We ran PBE on Al$_4$AsP$_2$Sb in R3m and found that its hole effective mass (harmonic mean over directions) is 0.267 m_e, its G$_{VRH}$ is 39.04 GPa, its Hill Young's modulus E$_H$ is 98.19 GPa, its single-crystal elastic constant C11 is 125.6 GPa and its single-crystal elastic constant C12 is 40.44 GPa.
We ran PBE on AsGa$_6$P$_3$Sb$_2$ in C2 (remark: doubtful: the gap is so narrow that the bands may be inverted) and found that its hole effective mass (harmonic mean over directions) is 0.061 m_e.
When Cd$_2$S$_3$SeZn$_2$ in Cm is calculated with PBEsol, the hole effective mass (harmonic mean over directions) is 0.337 m_e and the formation energy referenced to the Cm phases of Zn$_4$S$_3$Se and Cd$_4$S$_3$Se is 26.58 meV per atom.
We ran PBEsol on Na4TlCl4Br in R-3m and found that its hole effective mass (harmonic mean over directions) is 4.164 m_e, its G$_{VRH}$ is 12.79 GPa, its Hill Young's modulus E$_H$ is 32.68 GPa, its single-crystal elastic constant C11 is 38.55 GPa and its single-crystal elastic constant C12 is 14.02 GPa.
When Pb$_4$SSeSn$_2$Te$_4$ in Cm is calculated with r2SCAN (remark: doubtful), the hole effective mass (harmonic mean over directions) is 0.157 m_e.
We ran PBE on GeO$_4$Si in P321 (remark: doubtful) and found that its hole effective mass (harmonic mean over directions) is 2.194 m_e.
We ran PBE+D3(BJ) on monoclinic ordered K0.5Rb1.5FCl in Pm, #6 (remark: doubtful) and found that its hole effective mass (harmonic mean over directions) is 5.387 m_e.
When In$_3$O$_{14}$ScSi$_4$ in C2 is calculated with PBE (remark: doubtful), the hole effective mass (harmonic mean over directions) is 2.346 m_e.
We ran PBE on Ge$_2$N$_8$SiSnZn$_4$ in P1 and found that its hole effective mass (harmonic mean over directions) is 0.496 m_e and its formation energy referenced to the Pc phases of Zn$_2$SnGeN$_4$ and Zn$_2$SiGeN$_4$ is 0.331 meV per atom.
When a nanosheet of Ge$_2$S$_3$Sn$_2$Te in Pm (1-layer-thick film) is calculated with LDA, the hole effective mass (harmonic mean over directions) is 0.844 m_e.
When a nanosheet of In$_6$SSe$_5$ in Cm (N = 2 layers) is calculated with r²SCAN+D3(BJ), the hole effective mass (harmonic mean over directions) is 3.675 m_e.
When α-caesium lead chloride is calculated with r2SCAN, the hole effective mass (harmonic mean over directions) is 0.215 m_e.